crystal; symmetry; case; functional; remark; surface energy γ [J m-2]; lab value
tetragonal CuPN2; #122; (110)-oriented surface, 9.3 Å thin film; DFT-r2SCAN; -; 1.64; -
cubic MoRu; #221; (110)-oriented surface, 8.8 Å thin film; DFT-PBEsol; doubtful: it includes the strain energy of another functional's geometry; 1.98; -
chalcopyrite CuAlS2; -; (110)-oriented surface, 7.5 Å thin film; MACE-MPA-0 (machine-learned potential); -; 0.51; -
orthorhombic PdNi; #59; (001)-oriented surface, 5.4 Å thin film; vdW-DF-cx; doubtful: it includes the strain energy of another functional's geometry; 2.23; -
monoclinic Ba2CaB2O6; #12; (100)-oriented surface, 4.2 Å thin film; DFT-PBEsol; -; 0.93; -
brookite (TiO2); -; (010)-oriented surface, 9.2 Å thin film; DFT (LDA); doubtful: it includes the strain energy of another functional's geometry; 1.25; TiO2 (brookite, Pbca): mean surface energy 1 J/m² (calorimetry)
TiAl4; Immm; (001) surface, 21.1 Å film; CHGNet 0.3.0 (machine-learned potential); -; 0.70; -
LuN; Fm-3m; (001) surface, 7.1 Å film; DFT (LDA); doubtful: it includes the strain energy of another functional's geometry; 1.49; -